First-principles data

With r²SCAN, we obtain for Y at the Σ13 (431)[-111] symmetric tilt grain boundary in bcc Mo (substituting on the most compressed Mo site, one solute atom per 1.01 nm²) (remark: this method missed its lab check) an E_seg relative to a substitutional site in bulk Mo (negative if bound) of 0.35 eV.